Simulation summary

compound  symmetry  theory  enthalpy of formation [eV/atom]
ErMnGe  Pnma, No. 62  r2SCAN  -0.71
Mg5MnCl12  C2/m  r²SCAN+U+rVV10  -2.07
Rb<sub>2</sub>NaBiCl<sub>6</sub>  P2<sub>1</sub>/c, No. 14  r²SCAN+rVV10  -1.90
Ta4ZnSi  I422  r2SCAN  -0.36
ZrMoZn4  F-43m  r2SCAN  -0.23
RbMg<sub>2</sub>Cd<sub>2</sub>Sb<sub>3</sub>  Pmmm, No. 47  r²SCAN+rVV10  -0.44
ZrMn4Al  F-43m  r2SCAN  -0.13
CsNaBaBr4  P21/m  r²SCAN+rVV10  -2.10
La<sub>21</sub>Mo<sub>8</sub>C<sub>12</sub>Bi<sub>7</sub>  Fm-3m, No. 225  r2SCAN  -0.61
Ni<sub>2</sub>GaSi<sub>3</sub>  C222<sub>1</sub>, No. 20  r2SCAN  -0.32
ScTi<sub>3</sub>Zn<sub>4</sub>  P4/mmm, No. 123  r2SCAN  -0.26
Rb2MnU3O12  R-3m  r²SCAN+U  -2.80